Computed values

## Ta2MoC3 (space group Immm), dilute solid solution of oxygen
DFT-r2SCAN results
heat of solution of O on C's site: -3.50 eV
heat of solution of O on C's site at saturation: 0.36 eV
change of volume by one atom of O on C's site: 2.7 Å³

## Cs6InGaNb8W8O48 (space group P1)
r2SCAN+U results
volume: 16 Å³/atom

## ThRh2As (space group P2_1/c), (10-1) face
the study of adsorption in HSE06+D4 (starting from r2SCAN+rVV10's structures) results
adsorption energy of C by HSE06+D4: 2.11 eV

## SrPdF6 (space group R-3)
DFT-HSE06 results
theoretical band gap: 4.5 eV